{"compound": "ordered In0.5Ga0.5P", "space_group": "P3m1", "method": "PET-OMAD-S+D3(BJ) (machine-learned potential)", "formation energy [eV/atom]": -0.2}
{"compound": "Rh2Co3Cu3Al8", "space_group": "Pmm2", "method": "DFT-PBEsol", "formation energy [eV/atom]": -0.6}
{"compound": "C15 HfV2", "method": "PET-OMat-S (machine-learned potential)", "formation energy [eV/atom]": 0.0}
{"compound": "Pb2Si3C3Sn2", "space_group": "R3m", "method": "DFT (LDA)", "formation energy [eV/atom]": 0.5}
{"compound": "YAl3N4", "space_group": "P3m1", "method": "SevenNet-0 (machine-learned potential)", "formation energy [eV/atom]": -1.3}
{"compound": "SnGeSb4Se8", "space_group": "C2/m", "method": "rVV10", "formation energy [eV/atom]": -0.3}
{"compound": "CuSbF4", "space_group": "R-3m", "method": "TPSS", "formation energy [eV/atom]": -1.6}
{"compound": "SnGeBi2S5", "space_group": "R3m", "method": "rev-vdW-DF2", "formation energy [eV/atom]": -0.4}
{"compound": "t-zirconia", "lab value": "ZrO2 (phase not stated): formation enthalpy = -258.2 kcal/mol (298 K)", "method": "DFT (r2SCAN)", "formation energy [eV/atom]": -3.7}
{"compound": "Ca2ReCrO6", "space_group": "Fm-3m", "method": "PBE+U", "formation energy [eV/atom]": -2.6}
{"compound": "B3P2As", "space_group": "Cmc2_1", "method": "DFT-PBEsol", "formation energy [eV/atom]": -0.3}
{"compound": "Hf3MoN2", "space_group": "Amm2", "method": "DFT-PBE", "formation energy [eV/atom]": -1.0}